Relaxed structures from a DFT study of W at the Σ3 (112)[1-10] symmetric tilt grain boundary in fcc Cu

They can include metastable forms and reference structures, such as a clean host or a free molecule. Learned potentials proposed many of the starting structures, and made any amorphous part.

A periodic cell (Cu231W), relaxed in r2SCAN with the first 20 atoms held:
232
Lattice="5.0567 6.1932 0 -5.0567 6.1932 0 0 0 42.5377" pbc="T T T"
Cu 0 0.061 0.922
Cu -1.264 4.151 0.874
Cu 1.264 4.15 0.874
Cu -2.528 6.254 0.922
Cu 0 6.254 0.922
Cu 2.528 6.254 0.922
Cu -1.264 10.344 0.874
Cu 1.264 10.344 0.874
Cu -2.529 3.63 40.982
Cu 0 3.63 40.982
Cu 2.529 3.63 40.982
Cu 0 9.823 40.982
Cu -3.793 5.758 41.424
Cu -1.264 5.758 41.424
Cu 1.264 5.758 41.424
Cu 3.793 5.758 41.424
Cu -1.264 1.926 42.401
Cu 1.264 1.926 42.401
Cu -1.264 8.119 42.401
Cu 1.264 8.119 42.401
Cu 0.002 2.331 2.025
Cu -2.527 8.524 2.023
Cu 0.001 8.524 2.025
Cu 2.53 8.524 2.024
Cu -3.791 6.584 2.96
Cu -1.263 6.585 2.96
Cu 1.266 6.585 2.959
Cu 3.794 6.585 2.958
Cu -2.525 4.5 3.229
Cu 0.003 4.5 3.233
Cu 2.531 4.5 3.231
Cu 0.003 10.693 3.233
Cu -1.262 2.543 4.208
Cu 1.268 2.542 4.208
Cu -1.262 8.736 4.208
Cu 1.267 8.736 4.209
Cu 0 0.497 5.031
Cu -2.527 6.691 5.033
Cu 0.002 6.69 5.031
Cu 2.53 6.69 5.031
Cu -1.265 4.626 5.549
Cu 1.265 4.626 5.55
Cu -1.264 10.819 5.55
Cu 1.266 10.819 5.55
Cu 0.001 2.595 6.394
Cu -2.528 8.788 6.397
Cu 0 8.788 6.394
Cu 2.529 8.788 6.396
Cu -3.794 6.719 7.157
Cu -1.264 6.719 7.157
Cu 1.264 6.718 7.158
Cu 3.791 6.719 7.157
Cu -2.531 4.659 7.799
Cu -0.003 4.66 7.796
Cu 2.526 4.659 7.798
Cu -0.001 10.853 7.796
Cu -1.265 2.607 8.579
Cu 1.261 2.608 8.582
Cu -1.266 8.801 8.582
Cu 1.26 8.801 8.58
Cu -0.004 0.542 9.32
Cu -2.532 6.734 9.315
Cu -0.003 6.735 9.32
Cu 2.525 6.735 9.321
Cu -3.798 4.675 10.011
Cu -1.268 4.675 10.011
Cu 1.259 4.676 10.008
Cu 3.788 4.676 10.008
Cu -0.005 2.619 10.77
Cu -2.533 8.81 10.766
Cu -0.005 8.812 10.77
Cu 2.524 8.811 10.762
Cu -3.798 6.75 11.495
Cu -1.271 6.75 11.495
Cu 1.258 6.75 11.499
Cu 3.787 6.749 11.499
Cu -2.535 4.688 12.203
Cu -0.005 4.689 12.208
Cu 2.522 4.687 12.201
Cu -0.009 10.882 12.208
Cu -1.276 2.629 12.957
Cu 1.257 2.629 12.96
Cu -1.271 8.822 12.96
Cu 1.262 8.822 12.957
Cu -0.009 0.57 13.68
Cu -2.537 6.761 13.676
Cu -0.008 6.763 13.68
Cu 2.52 6.756 13.683
Cu -3.801 4.7 14.388
Cu -1.274 4.7 14.388
Cu 1.257 4.699 14.397
Cu 3.782 4.698 14.398
Cu -0.015 2.643 15.157
Cu -2.538 8.832 15.156
Cu -0.004 8.836 15.157
Cu 2.519 8.825 15.16
Cu -3.802 6.778 15.858
Cu -1.276 6.777 15.857
Cu 1.25 6.778 15.866
Cu 3.786 6.779 15.867
Cu -2.54 4.7 16.558
Cu -0.019 4.714 16.569
Cu 2.517 4.72 16.572
Cu -0.003 10.907 16.569
Cu -1.279 2.646 17.388
Cu 1.254 2.657 17.374
Cu 1.256 8.838 17.386
Cu -1.277 8.85 17.373
Cu -0.008 0.608 18.032
Cu -2.54 6.771 18.032
Cu -0.015 6.801 18.032
Cu 2.517 6.791 18.038
Cu -3.794 4.691 18.733
Cu -1.286 4.692 18.733
Cu 1.234 4.72 18.735
Cu 3.798 4.72 18.734
Cu -0.04 2.684 19.712
W -2.539 8.835 19.717
Cu 0.019 8.878 19.708
Cu 2.518 8.867 19.702
Cu -3.838 6.684 20.171
Cu -1.239 6.685 20.171
Cu 3.774 6.749 20.172
Cu 1.26 6.75 20.172
Cu -1.284 4.375 21.149
Cu 1.232 4.423 21.137
Cu -1.254 10.616 21.138
Cu 1.26 10.567 21.149
Cu -1.286 2.152 22.143
Cu 1.246 2.172 22.094
Cu 1.256 8.344 22.145
Cu -1.274 8.364 22.097
Cu -0.008 0.066 22.239
Cu -2.541 6.254 22.223
Cu -0.017 6.257 22.239
Cu 2.515 6.251 22.226
Cu -2.543 3.97 23.309
Cu -0.02 3.967 23.302
Cu 2.514 3.966 23.291
Cu -0.009 10.161 23.303
Cu -3.806 5.894 24.263
Cu -1.279 5.894 24.263
Cu 1.248 5.892 24.257
Cu 3.78 5.893 24.257
Cu -0.013 1.794 24.491
Cu -2.544 7.981 24.483
Cu -0.017 7.987 24.493
Cu 2.513 7.983 24.505
Cu -1.278 3.736 25.494
Cu 1.252 3.737 25.482
Cu -1.283 9.93 25.483
Cu 1.248 9.929 25.495
Cu -2.542 5.775 26.328
Cu -0.013 5.777 26.328
Cu 2.514 5.786 26.32
Cu -0.016 11.97 26.328
Cu -1.276 1.652 26.828
Cu 1.251 1.652 26.823
Cu -1.278 7.845 26.823
Cu 1.249 7.845 26.828
Cu -2.542 3.679 27.681
Cu -0.01 3.681 27.676
Cu 2.515 3.684 27.674
Cu -0.016 9.874 27.676
Cu -3.804 5.754 28.446
Cu -1.277 5.754 28.446
Cu 1.254 5.753 28.444
Cu 3.778 5.753 28.443
Cu -0.01 1.622 29.078
Cu -2.539 7.818 29.078
Cu -0.01 7.815 29.079
Cu 2.518 7.814 29.081
Cu -1.273 3.676 29.864
Cu 1.254 3.676 29.864
Cu -1.275 9.87 29.864
Cu 1.253 9.87 29.864
Cu -2.538 5.746 30.607
Cu -0.008 5.746 30.603
Cu 2.519 5.744 30.606
Cu -0.011 11.939 30.603
Cu -1.272 1.615 31.294
Cu 1.256 1.615 31.293
Cu -1.272 7.808 31.293
Cu 1.256 7.808 31.294
Cu -2.536 3.675 32.051
Cu -0.007 3.676 32.053
Cu 2.521 3.674 32.053
Cu -0.008 9.869 32.053
Cu -3.801 5.74 32.782
Cu -1.269 5.74 32.782
Cu 1.257 5.74 32.783
Cu 3.786 5.74 32.783
Cu -0.006 1.611 33.489
Cu -2.534 7.803 33.489
Cu -0.006 7.805 33.489
Cu 2.522 7.805 33.49
Cu -1.27 3.673 34.246
Cu 1.259 3.673 34.247
Cu -1.27 9.866 34.247
Cu 1.259 9.866 34.246
Cu -2.533 5.735 34.962
Cu -0.004 5.737 34.965
Cu 2.524 5.736 34.965
Cu -0.005 11.929 34.965
Cu -1.268 1.609 35.676
Cu 1.261 1.609 35.676
Cu -1.268 7.802 35.676
Cu 1.261 7.802 35.676
Cu -2.532 3.671 36.452
Cu -0.003 3.671 36.451
Cu 2.525 3.672 36.453
Cu -0.003 9.864 36.451
Cu -3.794 5.729 37.142
Cu -1.267 5.73 37.142
Cu 1.262 5.73 37.144
Cu 3.79 5.73 37.144
Cu -0.001 1.608 37.851
Cu -2.53 7.801 37.851
Cu -0.002 7.801 37.851
Cu 2.527 7.801 37.852
Cu -1.265 3.668 38.678
Cu 1.263 3.668 38.678
Cu -1.265 9.861 38.678
Cu 1.263 9.861 38.678
Cu -2.529 5.72 39.306
Cu -0.001 5.72 39.305
Cu 2.528 5.72 39.307
Cu 0 11.913 39.305
Cu -1.263 1.606 40.012
Cu 1.265 1.606 40.012
Cu -1.263 7.799 40.012
Cu 1.265 7.8 40.012

A periodic cell (Cu231W), relaxed in r2SCAN with the first 20 atoms held:
232
Lattice="5.0567 6.1932 0 -5.0567 6.1932 0 0 0 42.5377" pbc="T T T"
Cu 0 0.061 0.922
Cu -1.264 4.151 0.874
Cu 1.264 4.15 0.874
Cu -2.528 6.254 0.922
Cu 0 6.254 0.922
Cu 2.528 6.254 0.922
Cu -1.264 10.344 0.874
Cu 1.264 10.344 0.874
Cu -2.529 3.63 40.982
Cu 0 3.63 40.982
Cu 2.529 3.63 40.982
Cu 0 9.823 40.982
Cu -3.793 5.758 41.424
Cu -1.264 5.758 41.424
Cu 1.264 5.758 41.424
Cu 3.793 5.758 41.424
Cu -1.264 1.926 42.401
Cu 1.264 1.926 42.401
Cu -1.264 8.119 42.401
Cu 1.264 8.119 42.401
Cu 0.002 2.328 2.025
Cu -2.527 8.521 2.025
Cu 0.002 8.521 2.024
Cu 2.53 8.521 2.024
Cu -3.79 6.578 2.957
Cu -1.263 6.577 2.957
Cu 1.265 6.577 2.957
Cu 3.795 6.577 2.957
Cu -2.525 4.492 3.239
Cu 0.003 4.492 3.239
Cu 2.532 4.492 3.24
Cu 0.003 10.685 3.239
Cu -1.261 2.528 4.21
Cu 1.267 2.529 4.21
Cu -1.261 8.722 4.21
Cu 1.267 8.722 4.21
Cu 0.002 0.477 5.03
Cu -2.526 6.67 5.03
Cu 0.002 6.67 5.03
Cu 2.53 6.67 5.029
Cu -1.262 4.606 5.557
Cu 1.265 4.606 5.558
Cu -1.262 10.799 5.558
Cu 1.265 10.799 5.557
Cu 0.001 2.57 6.397
Cu -2.527 8.763 6.397
Cu 0.002 8.764 6.397
Cu 2.53 8.763 6.396
Cu -3.792 6.692 7.157
Cu -1.264 6.691 7.158
Cu 1.264 6.691 7.157
Cu 3.792 6.692 7.157
Cu -2.53 4.631 7.801
Cu -0.002 4.63 7.803
Cu 2.527 4.63 7.802
Cu -0.001 10.824 7.803
Cu -1.266 2.576 8.582
Cu 1.263 2.576 8.583
Cu -1.265 8.769 8.583
Cu 1.263 8.769 8.582
Cu -0.003 0.508 9.32
Cu -2.531 6.702 9.321
Cu -0.002 6.701 9.32
Cu 2.526 6.702 9.32
Cu -1.269 4.64 10.013
Cu 1.261 4.64 10.012
Cu 3.789 4.64 10.012
Cu 1.262 10.833 10.014
Cu -0.004 2.58 10.77
Cu -2.532 8.774 10.77
Cu -0.003 8.773 10.77
Cu 2.525 8.773 10.771
Cu -3.798 6.71 11.498
Cu -1.268 6.71 11.498
Cu 1.26 6.709 11.499
Cu 3.788 6.71 11.498
Cu -2.534 4.646 12.21
Cu -0.005 4.646 12.205
Cu 2.523 4.646 12.208
Cu -0.005 10.838 12.205
Cu -1.27 2.584 12.964
Cu 1.259 2.584 12.964
Cu -1.27 8.777 12.964
Cu 1.258 8.777 12.964
Cu -0.007 0.521 13.68
Cu -2.535 6.714 13.679
Cu -0.006 6.714 13.681
Cu 2.522 6.716 13.682
Cu -1.27 4.649 14.394
Cu 1.255 4.649 14.392
Cu 3.787 4.65 14.392
Cu 1.255 10.842 14.394
Cu -0.009 2.586 15.168
Cu -2.536 8.78 15.167
Cu -0.007 8.779 15.168
Cu 2.521 8.782 15.17
Cu -3.801 6.722 15.858
Cu -1.273 6.723 15.858
Cu 1.256 6.723 15.861
Cu 3.784 6.724 15.861
Cu -0.011 4.65 16.569
Cu -2.538 4.654 16.569
Cu 2.519 4.652 16.564
Cu -0.007 10.843 16.569
Cu -1.275 2.593 17.399
Cu 1.253 2.593 17.39
Cu -1.273 8.786 17.39
Cu 1.255 8.786 17.399
Cu -0.007 0.537 18.021
Cu -2.539 6.739 18.021
Cu -0.013 6.731 18.021
Cu 2.518 6.734 18.026
Cu -3.8 4.653 18.735
Cu -1.278 4.654 18.735
Cu 1.253 4.655 18.723
Cu 3.782 4.655 18.724
Cu -0.007 2.626 19.697
Cu -2.539 8.834 19.69
Cu -0.015 8.819 19.698
Cu 2.518 8.826 19.706
Cu -3.795 6.688 20.143
Cu -1.284 6.69 20.144
Cu 1.247 6.699 20.139
Cu 3.788 6.699 20.14
Cu -1.273 4.337 21.126
Cu 1.246 4.351 21.107
Cu -1.267 10.544 21.108
Cu 1.251 10.529 21.126
Cu -1.273 2.11 22.11
Cu 1.261 2.112 22.086
Cu -1.284 8.303 22.091
Cu 1.249 8.302 22.11
Cu -2.54 6.19 22.208
Cu -0.009 6.196 22.187
Cu 2.517 6.218 22.17
Cu 5.044 6.197 22.188
Cu 2.517 3.962 23.249
Cu -2.54 3.899 23.287
Cu 0.007 3.883 23.284
Cu -0.03 10.076 23.285
Cu -3.842 5.795 24.214
Cu -1.24 5.796 24.213
Cu 1.264 5.862 24.216
Cu 3.768 5.862 24.216
Cu -0.042 1.742 24.536
W -2.543 7.933 24.481
Cu 0.015 7.935 24.537
Cu 2.515 7.951 24.509
Cu -1.282 3.718 25.498
Cu 1.239 3.757 25.489
Cu -1.264 9.95 25.49
Cu 1.258 9.911 25.499
Cu -2.541 5.806 26.287
Cu -0.014 5.812 26.305
Cu 2.515 5.809 26.3
Cu -0.011 12.006 26.305
Cu -1.284 1.672 26.864
Cu 1.251 1.686 26.852
Cu -1.275 7.879 26.853
Cu 1.259 7.865 26.863
Cu -2.54 3.717 27.688
Cu -0.016 3.72 27.681
Cu 2.517 3.727 27.68
Cu -0.007 9.914 27.681
Cu -3.801 5.791 28.436
Cu -1.278 5.79 28.436
Cu 1.248 5.788 28.435
Cu 3.786 5.788 28.435
Cu -0.012 1.658 29.098
Cu -2.538 7.848 29.091
Cu 2.518 7.844 29.102
Cu -0.007 7.851 29.098
Cu -1.273 3.712 29.868
Cu 1.257 3.709 29.864
Cu -1.276 9.902 29.864
Cu 1.254 9.906 29.869
Cu -2.537 5.777 30.604
Cu -0.009 5.777 30.604
Cu 2.519 5.773 30.601
Cu -0.009 11.97 30.604
Cu -1.274 1.643 31.305
Cu 1.257 1.643 31.3
Cu -1.272 7.837 31.301
Cu 1.259 7.837 31.305
Cu -2.535 3.703 32.054
Cu -0.005 3.703 32.053
Cu 2.521 3.702 32.06
Cu -0.009 9.896 32.053
Cu -3.798 5.764 32.784
Cu -1.272 5.764 32.785
Cu 1.258 5.765 32.782
Cu 3.786 5.764 32.781
Cu -0.005 1.634 33.491
Cu -2.534 7.826 33.495
Cu -0.006 7.827 33.492
Cu 2.523 7.826 33.498
Cu -1.269 3.693 34.247
Cu 1.259 9.886 34.247
Cu 1.258 3.694 34.251
Cu -1.269 9.887 34.251
Cu -2.532 5.753 34.97
Cu -0.004 5.755 34.964
Cu 2.524 5.754 34.964
Cu -0.004 11.947 34.964
Cu -1.266 1.625 35.679
Cu 1.261 1.626 35.678
Cu -1.267 7.819 35.678
Cu 1.259 7.818 35.679
Cu -2.531 3.685 36.453
Cu -0.004 3.686 36.455
Cu 2.526 3.685 36.454
Cu -0.002 9.879 36.455
Cu -3.796 5.742 37.144
Cu -1.265 5.741 37.144
Cu 1.263 5.742 37.143
Cu 3.79 5.742 37.143
Cu -0.001 1.618 37.853
Cu -2.529 7.811 37.851
Cu -0.001 7.811 37.853
Cu 2.527 7.811 37.851
Cu -1.266 3.675 38.681
Cu 1.263 3.675 38.68
Cu -1.265 9.868 38.68
Cu 1.264 9.868 38.681
Cu -2.529 5.726 39.304
Cu 0 5.726 39.306
Cu 2.528 5.726 39.306
Cu -0.001 11.919 39.306
Cu -1.264 1.609 40.012
Cu 1.266 1.609 40.013
Cu -1.264 7.803 40.013
Cu 1.265 7.803 40.012

A periodic cell (Cu231W), relaxed in r2SCAN with the first 20 atoms held:
232
Lattice="5.0567 6.1932 0 -5.0567 6.1932 0 0 0 42.5377" pbc="T T T"
Cu 0 0.061 0.922
Cu -1.264 4.151 0.874
Cu 1.264 4.15 0.874
Cu -2.528 6.254 0.922
Cu 0 6.254 0.922
Cu 2.528 6.254 0.922
Cu -1.264 10.344 0.874
Cu 1.264 10.344 0.874
Cu -2.529 3.63 40.982
Cu 0 3.63 40.982
Cu 2.529 3.63 40.982
Cu 0 9.823 40.982
Cu -3.793 5.758 41.424
Cu -1.264 5.758 41.424
Cu 1.264 5.758 41.424
Cu 3.793 5.758 41.424
Cu -1.264 1.926 42.401
Cu 1.264 1.926 42.401
Cu -1.264 8.119 42.401
Cu 1.264 8.119 42.401
Cu 0.001 2.319 2.025
Cu -2.527 8.513 2.025
Cu 0.002 8.513 2.025
Cu 2.53 8.513 2.025
Cu -3.791 6.556 2.953
Cu -1.262 6.556 2.953
Cu 1.265 6.556 2.953
Cu 3.794 6.557 2.952
Cu -2.526 4.47 3.252
Cu 0.003 4.47 3.252
Cu 2.531 4.47 3.253
Cu 0.003 10.664 3.253
Cu -1.262 2.493 4.212
Cu 1.267 2.493 4.213
Cu -1.262 8.686 4.212
Cu 1.266 8.686 4.212
Cu 0.001 0.428 5.025
Cu -2.527 6.621 5.027
Cu 0.001 6.621 5.027
Cu 2.53 6.621 5.026
Cu -1.264 4.556 5.567
Cu 1.264 4.556 5.569
Cu -1.264 10.749 5.568
Cu 1.265 10.749 5.569
Cu 0 2.511 6.399
Cu -2.528 8.704 6.399
Cu 0 8.704 6.399
Cu 2.529 8.704 6.399
Cu -3.794 6.627 7.155
Cu -1.265 6.628 7.157
Cu 1.264 6.626 7.156
Cu 3.792 6.627 7.156
Cu -2.53 4.563 7.81
Cu -0.004 4.563 7.809
Cu 2.526 4.563 7.808
Cu -0.003 10.756 7.808
Cu -1.266 2.502 8.585
Cu 1.262 2.502 8.583
Cu -1.267 8.697 8.585
Cu 1.262 8.695 8.584
Cu -0.003 0.43 9.321
Cu -2.533 6.624 9.32
Cu -0.003 6.624 9.32
Cu 2.525 6.623 9.321
Cu -1.269 4.558 10.021
Cu 1.259 4.558 10.015
Cu -1.269 10.752 10.018
Cu 1.26 10.751 10.015
Cu -0.004 2.493 10.772
Cu -2.533 8.687 10.772
Cu -0.005 8.687 10.772
Cu 2.523 8.686 10.771
Cu -3.798 6.618 11.499
Cu -1.27 6.617 11.497
Cu 1.258 6.618 11.499
Cu 3.787 6.62 11.5
Cu -2.537 4.55 12.213
Cu -0.006 4.55 12.213
Cu 2.521 4.551 12.209
Cu -0.006 10.745 12.21
Cu -1.271 2.486 12.964
Cu 1.257 2.485 12.965
Cu -1.271 8.677 12.964
Cu 1.257 8.678 12.964
Cu -0.008 0.42 13.681
Cu -2.536 6.612 13.679
Cu -0.009 6.612 13.679
Cu 2.521 6.613 13.681
Cu -1.273 4.545 14.397
Cu 1.257 4.543 14.399
Cu -1.273 10.734 14.394
Cu 1.254 10.736 14.399
Cu -0.011 2.478 15.168
Cu -2.538 8.671 15.166
Cu -0.008 8.67 15.166
Cu 2.52 8.671 15.168
Cu -3.803 6.61 15.856
Cu -1.275 6.611 15.855
Cu 1.255 6.61 15.856
Cu 3.783 6.6 15.858
Cu -2.54 4.535 16.574
Cu -0.01 4.535 16.573
Cu 2.515 4.533 16.577
Cu -0.008 10.726 16.578
Cu -1.276 2.459 17.377
Cu 1.258 2.474 17.395
Cu -1.276 8.667 17.383
Cu 1.246 8.667 17.397
Cu -0.007 0.418 18.02
Cu -2.539 6.603 18.015
Cu -0.014 6.603 18.015
Cu 2.511 6.612 18.02
Cu -1.276 4.504 18.727
Cu -1.276 10.733 18.725
Cu 1.255 4.533 18.757
Cu 1.249 10.727 18.758
Cu -0.006 2.507 19.663
Cu -2.517 8.674 19.699
Cu -0.037 8.673 19.7
Cu 2.509 8.699 19.663
Cu -1.278 6.516 20.119
Cu -3.809 6.593 20.14
Cu 1.255 6.592 20.139
Cu 3.78 6.614 20.127
Cu -1.277 4.112 21.127
Cu 1.272 4.085 21.148
Cu 1.232 10.276 21.15
Cu -1.276 10.414 21.093
Cu -2.571 5.975 22.106
Cu 0.015 5.976 22.106
Cu 2.523 6.04 22.123
Cu -0.022 12.234 22.123
W -1.28 8.152 22.198
Cu -1.278 1.949 22.272
Cu 1.225 1.923 22.343
Cu 1.275 8.115 22.345
Cu -2.531 3.861 23.343
Cu -0.023 3.861 23.341
Cu 2.503 3.902 23.333
Cu -0.001 10.095 23.334
Cu -3.801 5.926 24.186
Cu -1.278 5.93 24.16
Cu 1.245 5.925 24.186
Cu 3.778 5.919 24.185
Cu -2.539 8 24.636
Cu -0.017 7.999 24.638
Cu -0.023 1.787 24.672
Cu 2.523 7.98 24.672
Cu -1.277 3.819 25.528
Cu 1.245 3.816 25.521
Cu -1.277 10.015 25.523
Cu 1.256 10.01 25.522
Cu -2.537 5.884 26.289
Cu -0.016 5.883 26.29
Cu 2.51 5.88 26.291
Cu -0.007 12.074 26.291
Cu -1.276 1.742 26.922
Cu 1.253 1.748 26.913
Cu -1.276 7.937 26.904
Cu 1.252 7.941 26.913
Cu -2.541 3.794 27.705
Cu -0.01 3.793 27.705
Cu 2.52 3.79 27.701
Cu -0.014 9.983 27.7
Cu -3.803 5.857 28.443
Cu -1.274 5.855 28.445
Cu 1.254 5.857 28.444
Cu 3.782 5.855 28.441
Cu -0.01 1.719 29.13
Cu -2.536 7.912 29.126
Cu -0.011 7.912 29.126
Cu 2.52 7.913 29.13
Cu -1.273 3.772 29.884
Cu 1.257 3.774 29.883
Cu -1.273 9.966 29.889
Cu 1.253 9.967 29.883
Cu -2.535 5.832 30.616
Cu -0.009 5.832 30.616
Cu 2.521 5.833 30.613
Cu -0.009 12.025 30.613
Cu -1.271 1.695 31.326
Cu 1.258 1.697 31.321
Cu -1.271 7.889 31.323
Cu 1.256 7.891 31.321
Cu -2.535 3.752 32.068
Cu -0.007 3.752 32.068
Cu 2.52 3.752 32.072
Cu -0.006 9.945 32.072
Cu -3.799 5.81 32.793
Cu -1.27 5.809 32.799
Cu 1.258 5.81 32.793
Cu 3.786 5.809 32.794
Cu -0.004 1.675 33.508
Cu -2.534 7.869 33.508
Cu -0.005 7.869 33.509
Cu 2.522 7.869 33.509
Cu -1.269 3.731 34.26
Cu 1.259 3.733 34.261
Cu -1.268 9.925 34.26
Cu 1.261 9.926 34.261
Cu -2.534 5.789 34.975
Cu -0.002 5.789 34.975
Cu 2.525 5.789 34.974
Cu -0.004 11.982 34.974
Cu -1.267 1.656 35.687
Cu 1.261 1.657 35.688
Cu -1.267 7.849 35.687
Cu 1.261 7.85 35.688
Cu -2.53 3.712 36.463
Cu -0.003 3.712 36.464
Cu 2.526 3.712 36.462
Cu -0.002 9.905 36.462
Cu -1.266 5.764 37.148
Cu 3.791 5.765 37.15
Cu -3.795 5.765 37.15
Cu 1.263 5.765 37.15
Cu -0.001 1.637 37.857
Cu -2.529 7.83 37.857
Cu -0.001 7.83 37.857
Cu 2.528 7.83 37.857
Cu -1.265 3.689 38.687
Cu 1.264 3.689 38.686
Cu -1.265 9.882 38.686
Cu 1.264 9.882 38.685
Cu -2.528 5.737 39.307
Cu -0.001 5.737 39.307
Cu 2.529 5.737 39.308
Cu 0 11.93 39.308
Cu -1.263 1.615 40.014
Cu 1.265 1.615 40.013
Cu -1.263 7.808 40.014
Cu 1.265 7.808 40.013
